{"compound": "NaCl-type CaSe", "method": "PBE+rVV10L", "volume [Å³/atom]": 26}
{"compound": "Cs₂CdPbCl₆", "space_group": "Fm3̄m", "method": "GGA-PBE", "remark": "doubtful: it includes the strain energy of another functional's geometry", "formation energy [eV/atom]": -1.7}
{"compound": "TaV", "space_group": "Cmmm", "system": "SL with (m, n) = (1, 1)", "method": "PBE+SOC", "density of states within about 0.4 eV of the Fermi level [states/eV per atom]": 1.539}
{"compound": "InGaSe2", "system": "sheet, two layers, parallel, Se over Se", "method": "PBE+D3", "remark": "doubtful", "electron affinity [eV]": 4.7}
{"compound": "InGaSSe", "system": "sheet", "method": "PBE+D3(BJ)", "lattice constant a [Å]": 3.799, "mean distance to the nearest neighbour [Å]": 2.514, "height between the outermost atoms [Å]": 5.051}
{"compound": "H₂CaCdO₂Cl₂", "space_group": "P3m1", "system": "SL with (m, n) = (3, 3)", "method": "r²SCAN", "mean electron effective mass [m_e]": 0.53}
{"compound": "InAlO3", "space_group": "Cm", "method": "optB86b-vdW", "remark": "doubtful: it includes the strain energy of another functional's geometry", "formation energy [eV/atom]": -2.4}
{"compound": "MoTe2", "system": "sheet, two layers, turned 180°, Te over a hollow", "method": "LDA (VWN)", "theoretical band gap [eV]": 1.1}
{"compound": "GaSe", "system": "ultrathin sheet, untwisted bilayer, Se facing a hollow of the other layer", "method": "revPBE+D3(BJ)", "electron affinity [eV]": 3.8}
{"compound": "MgCdPbZnTe₄", "space_group": "Cm", "system": "SL with (m, n) = (1, 1)", "method": "GGA-PBE", "theoretical band gap [eV]": 1.4}
{"compound": "Sb2SeTe2", "system": "sheet, two layers, turned 180°, Se over Te", "method": "PET-OMat-S+D3(BJ) (machine-learned potential)", "binding energy of the two layers [J/m²]": 0.208}
{"compound": "HfZrCN", "space_group": "P3m1", "system": "SL with (m, n) = (1, 1)", "method": "MACE-MPA-0 (machine-learned potential)", "shear modulus (Hill average) [GPa]": 134.1, "Young's modulus (Hill average) [GPa]": 339.4, "highest zone-centre vibration of the computed cell [cm⁻¹]": 627.9, "Poisson's ratio (Hill average)": 0.265, "longitudinal speed of sound in a polycrystal [km/s]": 6.524, "transverse speed of sound in a polycrystal [km/s]": 3.687}
{"compound": "PbHgSTe", "space_group": "P3m1", "method": "r²SCAN", "density [g/cm³]": 6.738, "mean distance to the nearest neighbour [Å]": 2.777, "lattice constant a [Å]": 4.289, "lattice constant c [Å]": 8.777, "mean distance from Pb to its nearest neighbour [Å]": 3.013}
{"compound": "Mn₂Cd₂AsPI₂", "space_group": "P3m1", "system": "SL with (m, n) = (2, 2)", "method": "GGA-PBEsol", "remark": "doubtful: it includes the strain energy of another functional's geometry", "formation energy [eV/atom]": -0.1}
{"compound": "GeBrI", "system": "ultrathin sheet", "method": "HSE", "remark": "doubtful", "electron affinity [eV]": 3.8}
{"compound": "ordered Mg₀.₂₅Cd₀.₂₅Zn₀.₅O", "space_group": "P4̄m2", "system": "SL with (m, n) = (1, 1)", "method": "DFT-LDA", "volume [Å³/atom]": 12}
{"compound": "MoB2", "space_group": "P63/mmc", "experimental value": "MoB2 (hexagonal, P6/mmm): formation enthalpy = -96.3 kJ/mol (298 K)", "method": "PET-MAD-S 1.6 (machine-learned potential)", "formation energy [eV/atom]": -0.5}
{"compound": "Cd2Zn2Se2TeS", "space_group": "P3m1", "system": "2 + 2 superlattice", "method": "GGA-PBEsol", "formation energy [eV/atom]": -0.5}
{"compound": "WTe2", "system": "sheet", "method": "PET-OMat-S (machine-learned potential)", "remark": "doubtful: it includes the strain energy of another functional's geometry", "formation energy [eV/atom]": -0.1}
{"compound": "YTiC₄", "space_group": "Pmmm", "method": "GGA-PBEsol", "density of states within about 0.4 eV of the Fermi level [states/eV per atom]": 0.261}
{"compound": "SnS₂", "system": "ultrathin sheet, parallel-stacked bilayer, S on top of S", "method": "PBE+D3(BJ)", "electron affinity [eV]": 5.2}
{"compound": "NbCrAlC", "space_group": "P6₃mc", "method": "DFT-LDA", "formation energy [eV/atom]": -0.4}
{"compound": "ordered NbMo₁.₅W₁.₅", "space_group": "R3̄m", "system": "SL with (m, n) = (1, 1)", "method": "DFT-LDA", "density of states within about 0.4 eV of the Fermi level [states/eV per atom]": 0.476}
{"compound": "CaC2-type BaO₂", "experimental value": "formation enthalpy = -630 kJ/mol, or -2.18 eV/atom (tetragonal, 298 K)", "method": "r²SCAN", "formation energy [eV/atom]": -2.1}